Calculated properties

Within r²SCAN, a neutral vacancy on the aluminum sublattice (8-fold site) in tetragonal Ru2CoAl3 in P4/mmm (24-site supercell, all Δμ = 0 relative to the elemental phases) is found to have a formation energy of 4.70 eV.
A neutral S-on-Pd antisite in Pd3Bi2S2 in I213 (28-atom cell, from the pure elements) was studied in LDA (remark: doubtful: it includes the strain energy of another functional's geometry), where its formation energy equals 1.33 eV.
Within PBEsol, a neutral vacancy on the nitrogen sublattice (next to 1 Al and 3 Ga) in trigonal GaAl3N3As in P3m1 (32-site supercell, all Δμ = 0 relative to the elemental phases) is found to have a formation energy of 3.14 eV.
A neutral Hg vacancy (next to 2 S and 2 Se) in Hg3S2Se in Cm (36-atom cell, from the pure elements) was studied in r2SCAN+SOC (remark: doubtful: it includes the strain energy of another functional's geometry), where its formation energy equals 2.40 eV.
Within LDA, a neutral vacancy on the phosphorus sublattice (next to 7 Mg) in trigonal CaMg5P4 in P-3m1 (40-site supercell, all Δμ = 0 relative to the elemental phases) is found to have a formation energy of 3.18 eV.
Within HSE06, a neutral Pd vacancy (next to 4 Nb and 8 Pd) in Nb4Pd5 in I4/mmm (27-atom cell, Pd-rich) (remark: doubtful: it includes the strain energy of another functional's geometry) is found to have a formation energy of 2.23 eV.
A neutral vacancy on the niobium sublattice (site 2 of 2) in trigonal HfTaNbN3 in P3m1 (48-site supercell, all Δμ = 0 relative to the elemental phases) was studied in HSE06 (remark: doubtful: it includes the strain energy of another functional's geometry), where its formation energy equals 3.84 eV.
A neutral Ti vacancy (site 1 of 3) in HfZrTi3N5 in I4mm (50-atom cell, from the pure elements) was studied in HSE06 (remark: doubtful: it includes the strain energy of another functional's geometry), where its formation energy equals 1.93 eV.
A neutral vacancy on the tellurium sublattice in tetragonal CuHg2GaTe4 in I-4 (32-site supercell, all Δμ = 0 relative to the elemental phases) was studied in HSE06 (remark: doubtful: it includes the strain energy of another functional's geometry), where its formation energy equals 1.99 eV.
Within HSE06, neutral silicon on the carbon site in monoclinic Ge5Si2C in Cm (32-site supercell, all Δμ = 0 relative to the elemental phases) (remark: doubtful: it includes the strain energy of another functional's geometry) is found to have a formation energy of -2.12 eV.
A neutral Al vacancy in HfIrCoAl in F-43m (32-atom cell, from the pure elements) was studied in MACE-MPA-0 (machine-learned potential), where its formation energy equals 3.10 eV.
Within LDA, a neutral vacancy on the magnesium sublattice in tetragonal MgCdZn2Te4 in I-4 (40-site supercell, all Δμ = 0 relative to the elemental phases) (remark: doubtful: it includes the strain energy of another functional's geometry) is found to have a formation energy of 3.45 eV.